Simulation summary

At the LAK level, Sc₂PbSnO₆ [R3̄, No. 148] (remark: doubtful: it includes the strain energy of another functional's geometry) shows a heat of formation of -2.69 eV/atom.
According to PBEsol, NH4CdCl3-type RbPbI₃ has a heat of formation of -1.18 eV/atom.
According to PBEsol, PtNi₃GeSi₃ [Pm, No. 6] has a heat of formation of -0.57 eV/atom.
According to PBE, Ru2GeSi [P21] has a heat of formation of -0.43 eV/atom.